First-principles data

When gaseous AlCl2(NC4H8) (name: dichloro(pyrrolidino)aluminium) is calculated with G0W0@ωB97X-D3(BJ)//ωB97X-D3(BJ) (remark: not checked against measurements), the binding energy of occupied level 20, counted from the highest, with levels of like energy grouped is 24.1 eV, the binding energy of occupied level 21, counted from the highest, with levels of like energy grouped is 25.0 eV and the binding energy of occupied level 22, counted from the highest, with levels of like energy grouped is 28.2 eV.

When gaseous BMe2(hfac) (name: (hexafluoroacetylacetonato)dimethylborane) is calculated with G0W0@ωB97X-D3(BJ)//ωB97X-D3(BJ) (remark: not checked against measurements), the binding energy of occupied level 20, counted from the highest, with levels of like energy grouped is 21.0 eV, the binding energy of occupied level 21, counted from the highest, with levels of like energy grouped is 21.8 eV, the binding energy of occupied level 22, counted from the highest, with levels of like energy grouped is 21.9 eV, the binding energy of occupied level 23, counted from the highest, with levels of like energy grouped is 22.7 eV, the binding energy of occupied level 24, counted from the highest, with levels of like energy grouped is 23.1 eV and the binding energy of occupied level 25, counted from the highest, with levels of like energy grouped is 24.4 eV.

We ran G0W0@ωB97X-D3(BJ)//ωB97X-D3(BJ) on gaseous GaMe2(dmae) (name: (2-dimethylaminoethoxo)dimethylgallium) (remark: not checked against measurements) and found that its binding energy of occupied level 20, counted from the highest, with levels of like energy grouped is 24.6 eV, its binding energy of occupied level 21, counted from the highest, with levels of like energy grouped is 24.6 eV, its binding energy of occupied level 22, counted from the highest, with levels of like energy grouped is 29.1 eV and its binding energy of occupied level 23, counted from the highest, with levels of like energy grouped is 30.0 eV.